{"compound": "low-density amorphous InGaZnO₄ (4.75 g/cm³)", "system": "O atom (bonded to 1 In, 1 Ga and 1 Zn; 3.09 Å from the defect) at interstitial H (charge -1; as H on metal; nearest metals Ga at 1.6 Å, In at 2.6 Å, Zn at 2.7 Å, In at 3.4 Å and Ga at 3.6 Å)", "method": "LAK on r²SCAN geometries", "remark": "such values missed their lab check; a learned potential made the glass; usually not the lowest form at this charge; the sign means little, as η is near 1", "¹⁷O quadrupolar coupling constant C_Q [MHz]": 5.30}
{"compound": "amorphous indium gallium zinc oxide with an atomic ratio of In:Ga:Zn = 5:1:6", "system": "O atom (neighbours Ga at 1.92 Å (which has 5 O), In at 2.25 Å (5 O), In at 2.27 Å (5 O), In at 2.43 Å (6 O), In at 2.51 Å (6 O); 2.55 Å from the defect) at interstitial H (charge -1; as H on metal; nearest metals In at 2.1 Å, In at 2.2 Å, In at 2.2 Å, In at 2.9 Å and Zn at 2.9 Å)", "method": "DFT-r2SCAN", "remark": "such values missed their lab check; a learned potential made the glass; usually not the lowest form at this charge; the sign means little, as η is near 1", "¹⁷O quadrupolar coupling constant C_Q [MHz]": 1.94, "quadrupolar asymmetry parameter ηQ": 0.97}
{"compound": "indium zinc oxide (amorphous, 1 In per 1 Zn)", "system": "O atom (bonded to 3 In and 1 Zn; to 2 In and 1 Zn without the defect; 2.63 Å from the defect) at interstitial H (charge -1; as H on metal; nearest metals Zn at 1.6 Å, Zn at 1.8 Å, In at 2.6 Å, In at 2.8 Å and Zn at 3.2 Å)", "method": "DFT-r2SCAN", "remark": "such values missed their lab check; a learned potential made the glass; usually not the lowest form at this charge; includes a lasting rearrangement of the glass", "¹⁷O quadrupolar coupling constant C_Q [MHz]": -2.08, "quadrupolar asymmetry parameter ηQ": 0.82}
{"compound": "indium gallium oxide (amorphous, 1 In per 1 Ga)", "system": "O atom (bonded to 2 In and 1 Ga; 2.35 Å from the defect) at an O vacancy (charge +2; the missing O was bonded to 2 In and 1 Ga; nearest metals In at 2.1 Å, Ga at 2.5 Å, In at 2.6 Å, In at 3.2 Å and In at 3.3 Å)", "method": "HSE06 on r²SCAN geometries", "remark": "such values missed their lab check; a learned potential made the glass; includes a lasting rearrangement of the glass", "¹⁷O quadrupolar coupling constant C_Q [MHz]": 5.41}
{"compound": "amorphous indium gallium zinc oxide with an atomic ratio of In:Ga:Zn = 4:1:1", "system": "O atom (bonded to 2 In, 1 Ga and 1 Zn; 2.83 Å from the defect) at interstitial H (charge -1; as a hydroxyl; nearest metals Zn at 2.3 Å, In at 2.5 Å, In at 2.6 Å, In at 2.6 Å and In at 2.8 Å)", "method": "LAK on r²SCAN geometries", "remark": "such values missed their lab check; a learned potential made the glass; it may ionize in a larger cell; metals trap two of the electrons, and in HSE06 such forms are almost never as stable as charge +1", "¹⁷O quadrupolar coupling constant C_Q [MHz]": -2.54}
{"compound": "indium zinc oxide (amorphous, 1 In per 2 Zn)", "system": "O atom (bonded to 3 In; to 3 In and 1 Zn without the defect; 2.99 Å from the defect) at an O vacancy holding one H (charge -1; as H on metal; the missing O was bonded to 4 In; nearest metals In at 1.9 Å, In at 2.2 Å, In at 2.3 Å, In at 2.7 Å and Zn at 2.9 Å)", "method": "HSE06 on r²SCAN geometries", "remark": "such values missed their lab check; a learned potential made the glass; it may ionize in a larger cell; metals trap two of the electrons, and in HSE06 such forms are almost never as stable as charge +1", "¹⁷O quadrupolar coupling constant C_Q [MHz]": 2.97}
{"compound": "amorphous indium gallium zinc oxide with an atomic ratio of In:Ga:Zn = 2:1:2", "system": "O atom (bonded to 3 In and 1 Ga; 3.02 Å from the defect) at an O vacancy holding one H (charge +1; as H on metal; the missing O was bonded to 3 In and 1 Ga; nearest metals Ga at 1.9 Å, In at 2.2 Å, In at 2.4 Å, In at 2.5 Å and Ga at 3.4 Å)", "method": "DFT-r2SCAN", "remark": "such values missed their lab check; a learned potential made the glass", "¹⁷O quadrupolar coupling constant C_Q [MHz]": -2.08, "quadrupolar asymmetry parameter ηQ": 0.29}
{"compound": "amorphous indium gallium zinc oxide with an atomic ratio of In:Ga:Zn = 2:1:1", "system": "O atom (bonded to 1 In, 1 Ga and 1 Zn; 3.01 Å from the defect) at an O vacancy (charge +2; the missing O was bonded to 2 In and 2 Ga; nearest metals In at 2.2 Å, In at 2.5 Å, Ga at 2.5 Å, Ga at 2.6 Å and In at 3.0 Å)", "method": "DFT-r2SCAN", "remark": "such values missed their lab check; a learned potential made the glass; includes a lasting rearrangement of the glass", "¹⁷O quadrupolar coupling constant C_Q [MHz]": -4.43, "quadrupolar asymmetry parameter ηQ": 0.79}
{"compound": "amorphous In-Ga-Zn oxide (In:Ga:Zn = 2:2:1)", "system": "O atom (bonded to 3 Ga at 1.87 to 1.90 Å), defect-free, quenched sample 2", "method": "HSE06 on r²SCAN geometries", "remark": "such values missed their lab check; a learned potential made the glass", "¹⁷O quadrupolar coupling constant C_Q [MHz]": 6.02}
{"compound": "amorphous indium gallium zinc oxide with an atomic ratio of In:Ga:Zn = 5:1:3", "system": "O atom (bonded to 3 In; 2.99 Å from the defect) at interstitial H (charge +1; as a hydroxyl; nearest metals In at 2.5 Å, In at 2.7 Å, Zn at 2.8 Å, In at 2.9 Å and In at 3.0 Å)", "method": "DFT-r2SCAN", "remark": "such values missed their lab check; a learned potential made the glass; the sign means little, as η is near 1", "¹⁷O quadrupolar coupling constant C_Q [MHz]": -3.06, "quadrupolar asymmetry parameter ηQ": 0.92}
{"compound": "amorphous indium gallium zinc oxide with an atomic ratio of In:Ga:Zn = 1:3:6", "system": "O atom (bonded to 1 Ga and 2 Zn; 3.01 Å from the defect) at an O vacancy (charge +2; the missing O was bonded to 1 Ga and 3 Zn; nearest metals Ga at 2.1 Å, Zn at 2.4 Å, Zn at 2.4 Å, Zn at 2.6 Å and Zn at 2.9 Å)", "method": "HSE06 on r²SCAN geometries", "remark": "such values missed their lab check; a learned potential made the glass; includes a lasting rearrangement of the glass", "¹⁷O quadrupolar coupling constant C_Q [MHz]": 5.04}
{"compound": "amorphous In-Ga-Zn oxide (In:Ga:Zn = 3:1:2)", "system": "O atom (bonded to 2 In and 2 Zn at 1.97 to 2.15 Å), defect-free, quenched sample 6", "method": "r²SCAN with semicore states", "remark": "such values missed their lab check; a learned potential made the glass", "¹⁷O quadrupolar coupling constant C_Q [MHz]": 1.29}
{"compound": "amorphous In-Zn oxide (In:Zn = 1:5)", "system": "O atom (bonded to 4 Zn; 2.98 Å from the defect) at interstitial H (charge +1; as a hydroxyl; nearest metals Zn at 2.5 Å, Zn at 2.5 Å, Zn at 2.6 Å, Zn at 2.7 Å and Zn at 2.8 Å)", "method": "DFT-r2SCAN", "remark": "such values missed their lab check; a learned potential made the glass; includes a lasting rearrangement of the glass; the sign means little, as η is near 1", "¹⁷O quadrupolar coupling constant C_Q [MHz]": 1.85, "quadrupolar asymmetry parameter ηQ": 0.93}
{"compound": "amorphous In-Ga-Zn oxide (In:Ga:Zn = 1:1:4)", "system": "O atom (bonded to 2 In, 1 Ga and 1 Zn at 1.88 to 2.34 Å), defect-free, quenched sample 4", "method": "DFT-r2SCAN", "remark": "such values missed their lab check; a learned potential made the glass", "¹⁷O quadrupolar coupling constant C_Q [MHz]": 2.84, "quadrupolar asymmetry parameter ηQ": 0.67}
{"compound": "amorphous indium gallium zinc oxide with an atomic ratio of In:Ga:Zn = 2:3:1", "system": "O atom (bonded to 2 In, 1 Ga and 1 Zn at 1.88 to 2.21 Å), quenched sample no. 2, free of defects", "method": "HSE06 on r²SCAN geometries", "remark": "such values missed their lab check; a learned potential made the glass", "¹⁷O quadrupolar coupling constant C_Q [MHz]": 2.56}
{"compound": "amorphous In-Ga-Zn oxide (In:Ga:Zn = 1:4:1)", "system": "O atom (bonded to 1 In and 3 Ga; 3.87 Å from the defect) at an O vacancy (charge +2; the missing O was bonded to 3 Ga; nearest metals Ga at 2.0 Å, Ga at 2.1 Å, Ga at 2.2 Å, Ga at 2.9 Å and Ga at 3.5 Å)", "method": "LAK on r²SCAN geometries", "remark": "such values missed their lab check; a learned potential made the glass; includes a lasting rearrangement of the glass; the sign means little, as η is near 1", "¹⁷O quadrupolar coupling constant C_Q [MHz]": 1.99}
{"compound": "gallium zinc oxide (amorphous, 1 Ga per 2 Zn)", "system": "O atom (bonded to 4 Zn at 1.92 to 2.05 Å), quenched sample no. 1, free of defects", "method": "HSE06 on r²SCAN geometries", "remark": "such values missed their lab check; a learned potential made the glass; the sign means little, as η is near 1", "¹⁷O quadrupolar coupling constant C_Q [MHz]": 2.07}
{"compound": "amorphous indium gallium zinc oxide with an atomic ratio of In:Ga:Zn = 3:1:1", "system": "O atom (bonded to 2 In, 1 Ga and 1 Zn; 3.92 Å from the defect) at interstitial H (charge +1; as a hydroxyl; nearest metals In at 2.6 Å, In at 2.6 Å, In at 3.0 Å, Ga at 3.2 Å and In at 3.8 Å)", "method": "HSE06 on r²SCAN geometries", "remark": "such values missed their lab check; a learned potential made the glass", "¹⁷O quadrupolar coupling constant C_Q [MHz]": 2.02}
{"compound": "gallium zinc oxide (amorphous, 2 Ga per 1 Zn)", "system": "O atom (bonded to 2 Ga and 1 Zn; 3.26 Å from the defect) at an O vacancy holding one H (charge -1; as H on metal; the missing O was bonded to 2 Ga and 2 Zn; nearest metals Ga at 1.1 Å, Ga at 1.7 Å, Zn at 2.5 Å, Ga at 3.2 Å and Zn at 3.4 Å)", "method": "LAK on r²SCAN geometries", "remark": "such values missed their lab check; a learned potential made the glass; metals trap two of the electrons, and in HSE06 such forms are almost never as stable as charge +1; includes a lasting rearrangement of the glass", "¹⁷O quadrupolar coupling constant C_Q [MHz]": 5.76}
{"compound": "In₂O₃ (amorphous)", "system": "O atom (bonded to 3 In at 2.07 to 2.14 Å), quenched sample no. 2, free of defects", "method": "LAK on r²SCAN geometries", "remark": "such values missed their lab check; a learned potential made the glass", "¹⁷O quadrupolar coupling constant C_Q [MHz]": 4.25}
{"compound": "Ga₂O₃ (amorphous)", "system": "O atom (bonded to 3 Ga at 1.86 to 1.94 Å), quenched sample no. 1, free of defects", "method": "HSE06 on r²SCAN geometries", "remark": "such values missed their lab check; a learned potential made the glass", "¹⁷O quadrupolar coupling constant C_Q [MHz]": 6.30}